| compound | case | functional | remark | energy relative to bulk rutile (P42/mnm) [meV per cation] |
|---|---|---|---|---|
| a free-standing (001) film of 3 cation layers cut from brookite (Pbca) TiO2 | indexed on a 9.2 × 5.4 × 5.1 Å cell, bare | one-shot HSE06 on r2SCAN+rVV10 orbitals and geometries | not checked against measurements; it may have no barrier to the lower form; these methods wrongly put other TiO2 phases below rutile; only metastable | 570.9 |